Task: estimate the r2SCAN+rVV10 result for Ni_3/Gr (most stable isomer not lying flat on the surface).
Answer: d$_{min}$(Ni-Ni) in the cluster 2.23 angstrom, distance to the nearest surface C atom 2.03 angstrom, total Bader charge of the cluster 0.45 e, net Hirshfeld spin moment of the cluster 2.1 Bohr magnetons and cluster–support adhesion energy, E$_{adh}$ (gas-phase cluster fixed in the adsorbed geometry as reference, positive for binding) 2.27 eV

Q: What does PBEsol on r2SCAN geometries give for vacancy-mediated migration of Co in MoC (molybdenum monocarbide) in P$\bar{6}$m2 (substitutional on the C site, paired with a C vacancy, chemical potentials limited by the elemental phases or spontaneous vacancy formation, competing compounds neglected) (remark: the same calculation in r2SCAN missed its lab check; diffusion in real samples may be far faster)?
A: The Q with thermal equilibrium vacancies (Mo-rich limit) is 3.33 eV and the Q with thermal equilibrium vacancies (C-rich limit) is 3.78 eV.

Q: What does DFT-LDA give for perovskite BaTiO3 ((111) film clamped to the lattice of SrRuO3, space group R3m) (remark: not checked against measurements)?
A: The E(strained) − E(stress-free) is 63.9 meV per formula unit, the in-plane stress (σ$_{xx}$ + σ$_{yy}$)/2 (tensile positive) is -8.5 GPa and the misfit strain u$_m$ (biaxial, u$_m$ > 0 for tension) is -2.12 %.

Q: What does DD-PBE0 on HSE06 geometries give for an oxygen divacancy ($\mathrm{V_{O}}$–$\mathrm{V_{O}}$) in hexagonal lanthanum oxide in P$\bar{3}$m1 (charge +1, spin 1/2, on the O site with 6 La at a mean 2.73 Å and the O site with 4 La at a mean 2.39 Å, about Cs symmetry, nucleus: La with 6 O at 2.33 to 2.76 Å, 3.75 Å from the atom with the most spin) (remark: hardly checked against measurements for such a metal; the orbital term is left out, and may be large; the isotropic part lacks core polarization)?
A: The isotropic HFCC for lanthanum-139 is -95.4 MHz and the axial component T of the ¹³⁹La A-tensor (A∥ = a$_{iso}$ + 2T) is -9.35 MHz.